{"formula": "MnCo", "sg": "Cmmm, no. 65", "xc": "rev-vdW-DF2", "remark": "not the ground state", "net spin moment [μB per atom]": 0.13}
{"formula": "Cu3AgNb4O12", "sg": "P1, no. 1", "case": "under 2.5 GPa pressure", "xc": "r2SCAN", "remark": "doubtful", "reciprocal of the direction-averaged inverse hole effective mass [m₀]": 2.539}